Calculated properties

When MgCd2S3 in Cmc21 is calculated with HSE06 with spin-orbit coupling where it matters, at 300 K, the HSE06 hole DOS mass is 1.80 m₀. When delta-GaSe in P6₃mc is calculated with HSE06 with spin-orbit coupling where it matters, at 300 K, the HSE06 hole DOS mass is 0.66 m₀. When tetragonal lithium cadmium titanium oxide (Li₂CdTiO₄) in I4̄2m is calculated with HSE06 with spin-orbit coupling where it matters, at 300 K, the HSE06 hole DOS mass is 5.38 m₀. When GeP2S6 in R3 is calculated with HSE06 with spin-orbit coupling where it matters, at 300 K, the HSE06 hole DOS mass is 8.53 m₀. We ran HSE06 with spin-orbit coupling where it matters, at 300 K on rhombohedral calcium cadmium oxide (CaCdO₂) in R3̄m and found that its HSE06 hole DOS mass is 2.37 m₀. When orthorhombic Ca₂Ge is calculated with HSE06 with spin-orbit coupling where it matters, at 300 K, the HSE06 hole DOS mass is 0.68 m₀. We ran HSE06 with spin-orbit coupling where it matters, at 300 K on orthorhombic Sr2Ge in Pnma and found that its HSE06 hole DOS mass is 1.21 m₀. When monoclinic Hg₃SbI₂Cl in Pm is calculated with HSE06, the HSE06 hole DOS mass is 0.59 m₀, the HSE06 electron DOS mass is 0.23 m₀, the hole Fermi surface complexity factor (HSE06) is 2.8, the HSE06 hole effective mass along the lightest direction is 0.11 m₀, the HSE06 hole effective mass along the heaviest direction is 3.14 m₀ and the smallest HSE06-calculated vertical energy distance from the hole band to the next band near the VB edge is 0.29 eV. When chalcopyrite AgGaTe₂ is calculated with HSE06 with spin-orbit coupling where it matters, at 300 K, the HSE06 hole DOS mass is 0.36 m₀. When tetragonal MgCdSi₂P₄ in I4̄ is calculated with HSE06 with spin-orbit coupling where it matters, at 300 K, the HSE06 hole DOS mass is 0.58 m₀. When spinel CuInSnS₄ in Imma (carriers: holes) is calculated with HSE06 with spin-orbit coupling where it matters, at 300 K, the HSE06 hole DOS mass is 3.79 m₀. We ran HSE06 with spin-orbit coupling where it matters, at 300 K on monoclinic In₃AsP₂ in Cc and found that its HSE06 hole DOS mass is 0.66 m₀. When chalcopyrite ZnSnP₂ in I4̄2d is calculated with HSE06 with spin-orbit coupling where it matters, at 300 K, the HSE06 hole DOS mass is 0.73 m₀. We ran HSE06 with spin-orbit coupling where it matters, at 300 K on MgSnP2 in I-42d and found that its HSE06 hole DOS mass is 0.66 m₀. When orthorhombic magnesium aluminum sulfide (MgAl₂S₄) in Pnma is calculated with HSE06 with spin-orbit coupling where it matters, at 300 K, the HSE06 hole DOS mass is 4.18 m₀. When tetragonal CuBS₂ in I4̄2d is calculated with HSE06 with spin-orbit coupling where it matters, at 300 K, the HSE06 hole DOS mass is 0.80 m₀.